Calculated properties

Calculations on GaIn5P3As3 (space group P3m1) with DFT-PBEsol yield a volume of 26 Å³/atom.
With PET-OMAD-S (machine-learned potential), we obtain for AlGa3P4 (space group P-43m) (-3% biaxial strain in the (001) plane) (remark: without LO-TO splitting) a highest Γ-point phonon frequency of 444 1/cm.